Crystal; Space group; Case; Method; Remark; Result
Fe₀.₅Al₀.₅Pt₃; Pm3̄m; random alloy; r2SCAN; -; E_f -0.51 eV atom⁻¹
CaMn₈S₁₆ (calcium manganese sulfide); P3̄m1; (0001) surface plane, terminated by 4 S, with 4 Mn beneath; r2SCAN+rVV10; -; local moment on the manganese atoms nearest the surface 3.22 Bohr magnetons
KBiS₂ (potassium bismuth sulfide); R3̄m; Ni on the Bi site (Ni_{Bi}); r2SCAN+rVV10 with HSE06 band edges; further charges may be stable; "number of singly occupied orbitals in the +3 charge state 0.00; number of singly occupied orbitals in the +2 charge state 1; number of singly occupied orbitals in the 0 charge state 1; number of singly occupied orbitals in the -1 charge state 2"
2H-WS2; P63/mmc; Cl on S's site next to O on S's site; HSE06; -; "pair binding energy for Fermi energy at the valence band edge (positive = bound) 0.07 eV; pair binding energy for Fermi energy at mid-gap (positive = bound) 0.07 eV; pair binding energy for Fermi energy at the conduction band edge (positive = bound) 0.12 eV; pair binding energy for neutral pair from neutral constituents (positive = bound) 0.12 eV"